Calculated properties

At the WC level, a (10-10) film of Pt (about 10 Å thick, with Ir for the outermost Pt) (remark: doubtful) shows an electronic DOS in a window of about ±0.2 eV centered on the Fermi energy of 1.368 states/eV per atom. According to r2SCAN+SOC, a (010)-oriented Ag₃SeF₂ surface in Immm, #71 (film thickness 5.2 Å) has an electronic DOS in a window of about ±0.2 eV centered on the Fermi energy of 0.244 states/eV per atom. According to HISS, the (10-10) surface of In3Se in R-3m (3.4 Å film) (remark: doubtful) has an electronic DOS in a window of about ±0.2 eV centered on the Fermi energy of 0.303 states/eV per atom. At the HSE06 level, BaSrZnAl in R3m, #160 shows an electronic DOS in a window of about ±0.2 eV centered on the Fermi energy of 0.914 states/eV per atom and a Fermi-surface average of vF of 2.918 10⁵ m/s. According to HSE06, a (101̄0)-oriented ordered Sn₀.₅Ge₀.₂₅Si₀.₂₅ surface in P3̄m1, #164 (H-terminated 14.6 Å slab) has an electronic DOS in a window of about ±0.2 eV centered on the Fermi energy of 0.030 states/eV per atom. According to HSE06, HfNb2Ga2 in P4/mbm has an electronic DOS in a window of about ±0.2 eV centered on the Fermi energy of 0.479 states/eV per atom. At the OFR2 level, a (100)-oriented YZnSn₂ surface in P4/nmm, #129 (film thickness 6.5 Å) shows an electronic DOS in a window of about ±0.2 eV centered on the Fermi energy of 0.673 states/eV per atom. At the PBEsol level, a (112̄0)-oriented Sc₄Ag₂ZnGa surface in R3̄m, #166 (film thickness 9.5 Å) shows an electronic DOS in a window of about ±0.2 eV centered on the Fermi energy of 1.087 states/eV per atom. At the r2SCAN+SOC level, a (010)-oriented CaPtGa₂ surface in Cmcm, #63 (film thickness 5.0 Å) (remark: doubtful) shows an electronic DOS in a window of about ±0.2 eV centered on the Fermi energy of 0.728 states/eV per atom. According to r2SCAN, the (010) surface of Sc4HfN5 in Immm (4.5 Å film) has an electronic DOS in a window of about ±0.2 eV centered on the Fermi energy of 0.339 states/eV per atom. At the LDA level, AgCu₅ in Cmmm, #65 shows an electronic DOS in a window of about ±0.2 eV centered on the Fermi energy of 0.292 states/eV per atom. At the LDA level, a (110)-oriented manganese mononitride surface in I4/m, #87 (film thickness 15.8 Å) shows an electronic DOS in a window of about ±0.2 eV centered on the Fermi energy of 0.730 states/eV per atom. At the HSE06 level, MgTi2C in R3m shows an electronic DOS in a window of about ±0.2 eV centered on the Fermi energy of 0.447 states/eV per atom and a Fermi-surface average of vF of 4.258 10⁵ m/s. According to optPBE-vdW, Ba₂Pd₆GeAs in R3̄m, #166 has an electronic DOS in a window of about ±0.2 eV centered on the Fermi energy of 0.421 states/eV per atom. According to r2SCAN, CaScTiPt₂ in I4̄m2, #119 has an electronic DOS in a window of about ±0.2 eV centered on the Fermi energy of 0.814 states/eV per atom. According to HISS, LiYCu₂P₂ in P3̄m1, #164 has an electronic DOS in a window of about ±0.2 eV centered on the Fermi energy of 0.021 states/eV per atom. At the r2SCAN level, a (101̄0)-oriented Y₃Au₂Ag₃ surface in P6̄2m, #189 (film thickness 12.8 Å) shows an electronic DOS in a window of about ±0.2 eV centered on the Fermi energy of 0.752 states/eV per atom. According to PBEsol, the (101) surface of NbSiSb in P4/nmm (9.9 Å film) has an electronic DOS in a window of about ±0.2 eV centered on the Fermi energy of 0.717 states/eV per atom. At the PBEsol level, a (111)-oriented fluorite-type neptunium dihydride surface (film thickness 11.8 Å) (remark: not the ground state) shows an electronic DOS in a window of about ±0.2 eV centered on the Fermi energy of 1.562 states/eV per atom, a spin polarisation near the Fermi level of 79.33 % and a maximum atom-resolved spin moment of 3.037 μ_B. According to r2SCAN, a (110)-oriented Ti₄WCo₃ surface in P4/mmm, #123 (film thickness 8.5 Å) has an electronic DOS in a window of about ±0.2 eV centered on the Fermi energy of 0.857 states/eV per atom. At the HISS level, a (110)-oriented Mg₃Pd₂In surface in P4/mmm, #123 (film thickness 8.7 Å) shows an electronic DOS in a window of about ±0.2 eV centered on the Fermi energy of 0.345 states/eV per atom. According to r2SCAN, a thin (110)-oriented layer of Pd₂Au₈Ag (film thickness ~8 Å, plane indexed on the ordered lattice, Hg replacing the outermost Au atoms) (remark: doubtful) has an electronic DOS in a window of about ±0.2 eV centered on the Fermi energy of 0.305 states/eV per atom. According to HSE06, a (110)-oriented ordered LaGa₀.₈Al₀.₂ surface in P4/mmm, #123 (film thickness 10.5 Å) has an electronic DOS in a window of about ±0.2 eV centered on the Fermi energy of 0.463 states/eV per atom. According to HISS, a (110)-oriented Pd₈Cu surface in I4/mmm, #139 (film thickness 5.8 Å) has an electronic DOS in a window of about ±0.2 eV centered on the Fermi energy of 0.469 states/eV per atom. At the r2SCAN level, Pt₂Pd₂Ni₅ in C2/m, #12 shows an electronic DOS in a window of about ±0.2 eV centered on the Fermi energy of 1.100 states/eV per atom, a spin polarisation near the Fermi level of -73.25 % and a maximum atom-resolved spin moment of 0.964 μ_B. According to HSE06, NbNi2Sn in Fm-3m has an electronic DOS in a window of about ±0.2 eV centered on the Fermi energy of 0.347 states/eV per atom and a Fermi-surface average of vF of 6.152 10⁵ m/s. At the optB86b-vdW level, Pd₄Si in P4/nbm, #125 shows an electronic DOS in a window of about ±0.2 eV centered on the Fermi energy of 0.450 states/eV per atom. According to PBEsol+U, the (001) surface of MgEr2 in I4/mmm (6.6 Å film) has an electronic DOS in a window of about ±0.2 eV centered on the Fermi energy of 4.345 states/eV per atom, a spin polarisation near the Fermi level of -71.27 % and a maximum atom-resolved spin moment of 2.844 μ_B. According to PBEsol, the (10-10) surface of BaZrPd2Sb2 in P-3m1 (11.8 Å film) has an electronic DOS in a window of about ±0.2 eV centered on the Fermi energy of 0.545 states/eV per atom. According to PBEsol, a (101̄0)-oriented Sc₂TiB₆ surface in P6/mmm, #191 (film thickness 4.6 Å) has an electronic DOS in a window of about ±0.2 eV centered on the Fermi energy of 0.436 states/eV per atom. According to AM05, a (001)-oriented Au₂Ag₈In surface in C2/m, #12 (film thickness 12.5 Å) has an electronic DOS in a window of about ±0.2 eV centered on the Fermi energy of 0.266 states/eV per atom. At the HSE06 level, NpCu₂Ge₂ in I4/mmm, #139 shows an electronic DOS in a window of about ±0.2 eV centered on the Fermi energy of 0.494 states/eV per atom, a spin polarisation near the Fermi level of 67.52 % and a maximum atom-resolved spin moment of 3.561 μ_B. When it is measured, the ordered moment is 1.2 μB (ThCr2Si2 type, for Np).